{"formula": "Ba3Zr2S6", "sg": "R-3c", "xc": "r²SCAN+rVV10", "ε_2^inter(3 eV)": 1.7, "ε_2^inter(5 eV)": 5.3}
{"formula": "YHI", "sg": "R3̄m", "xc": "r²SCAN+rVV10", "d_NN(Y–H) [Å]": 2.20, "d_NN(Y–I) [Å]": 3.08}